DFT results

Q: What does RPBE give for Ti4GaC2Bi (P-6m2, no. 187) (under uniaxial strain of +1.5% in the [0001] direction)?
A: The average DOS within approximately ±0.2 eV of the Fermi level is 0.501 states/eV per atom, the total energy per atom referenced to zero strain is 1.441 meV per atom and the longitudinal stress in uniaxial tension (+) or compression (−) is 2.588 GPa.

Task: estimate the DFT-LDA result for SRO (Cmcm, no. 63) (remark: doubtful).
Answer: average DOS within approximately ±0.2 eV of the Fermi level 0.538 states/eV per atom

Q: What does r²SCAN give for HfNb2CN2 (P3m1) (+2% biaxial strain in the (11-20) plane)?
A: The average DOS within approximately ±0.2 eV of the Fermi level is 0.428 states/eV per atom, the total energy per atom referenced to zero strain is 14.25 meV per atom and the direction-averaged in-plane stress σip (positive for tension) is 9.968 GPa.

Task: estimate the DFT-LDA result for the hafnium zirconium niobium telluride HfZrNbTe6 (P3m1, no. 156).
Answer: average DOS within approximately ±0.2 eV of the Fermi level 0.499 states/eV per atom